| Formula | System | Functional | d(Fe–N_ring) [angstrom] | Bond distance between iron and the hydroxyl oxygen [angstrom] | Shortest Fe–OH2 bond length [angstrom] | Largest Fe–O$_{w}$ bond distance [angstrom] |
|---|---|---|---|---|---|---|
| aqueous [Fe(C7H6N2)(OH)(H2O)4]²⁺ | octahedral, sextet, ligand bound by 1 ring N, protonated at ring N; ligand, in any protonation state: benzimidazole | B3LYP-D4/C-PCM with no outer waters | 2.070 | 1.838 | 2.115 | 2.154 |